Task: estimate the DFT (r2SCAN) result for monoclinic Ba$_{2}$Pd$_{6}$GaSi (space group C2/m).
Answer: elastic constant C$_{44}$ 27.9 GPa, elastic constant C$_{55}$ 20.5 GPa, elastic constant C$_{66}$ 33.9 GPa, elastic constant C$_{15}$ 0.2 GPa, elastic constant C$_{25}$ -14.8 GPa and elastic constant C$_{35}$ 2.5 GPa

Q: What does DFT (r2SCAN) give for Zr4GeC2Bi (space group P-6m2)?
A: The number of electrons in occupied 4d states per Zr atom is 3.0, the number of electrons in occupied 4s states per Ge atom is 1.5, the germanium 4s band centre (filled states only, Fermi level at zero) is -8.55 eV, the number of electrons in occupied 4p states per Ge atom is 2.8, the germanium 4p band centre (filled states only, Fermi level at zero) is -2.55 eV and the number of electrons in occupied 2p states per C atom is 3.3.

Q: What does DFT (r2SCAN) give for YbCuGe (space group P63/mmc)?
A: The heat of formation is -0.61 eV/atom.

Task: estimate the DFT (r2SCAN) result for PbBPO5 (space group P3121).
Answer: bulk modulus 102 GPa

Task: estimate the DFT (r2SCAN) result for Y2MgPd4Ga3 (space group P-4m2).
Answer: interband part of Im ε(ω) at a photon energy of 3 eV 8.0 and interband part of Im ε(ω) at a photon energy of 5 eV 5.5

Q: What does DFT (r2SCAN) give for Na5IO4Cl2 (space group Amm2)?
A: The first-neighbor distance r(I–O) is 1.85 Å, the first-neighbor distance r(Na–O) is 2.31 Å and the first-neighbor distance r(Na–Cl) is 2.69 Å.

Task: estimate the DFT (r2SCAN) result for orthorhombic U$_{2}$Co$_{3}$Si$_{5}$ (space group Ibam).
Answer: first-neighbor distance r(Co–Si) 2.26 Å and first-neighbor distance r(U–Si) 2.80 Å

Task: estimate the r2SCAN+U result for monoclinic NaCrPuO$_{6}$ (space group C2/c).
Answer: E above hull 45 meV per atom and crystallographic density D$_{x}$ 5.18 g/cc

Task: estimate the hybrid DFT (HSE06) result for monoclinic MgNi$_{2}$TeO$_{6}$ (space group P2$_{1}$/c).
Answer: calculated band-gap energy 4.04 eV

Q: What does DFT (r2SCAN) give for orthorhombic Ca$_{3}$Cu$_{2}$Sn$_{3}$ (space group Cmcm)?
A: The first-neighbor distance r(Cu–Sn) is 2.63 Å, the first-neighbor distance r(Ca–Sn) is 3.19 Å and the first-neighbor distance r(Ca–Cu) is 3.21 Å.

Q: What does DFT (r2SCAN) give for NiPd5Ga2 (space group Pbam)?
A: The Ga quadrupolar coupling magnitude is 9.29 MHz and the position of the highest-frequency peak in the gallium NQR spectrum is 4.65 MHz.

Q: What does DFT (r2SCAN) give for orthorhombic La$_{2}$Ni$_{2}$Zn (space group Cmmm)?
A: The lightness in the CIE L*a*b* color space is 82, the CIE a* is 2, the CIELAB b* (+ yellow, − blue) is 3 and the chroma (C*$_{ab}$) is 4.